Calculated properties

| Formula | Space group | System | Functional | Result |
|---|---|---|---|---|
| trigonal HfVSe₃Te | P3m1, #156 | - | rVV10+SOC | electronic density of states near the Fermi level (within about 0.2 eV) 0.476 states/eV per atom; largest local magnetic moment (spin contribution) 1.295 Bohr magnetons; maximum on-site orbital magnetic moment (absolute value) 0.022 Bohr magnetons |
| trigonal InSiO₃ | P-31m, #162 | -3% axial strain in the [1-100] direction | r²SCAN | conduction-band effective mass 0.35 m0 |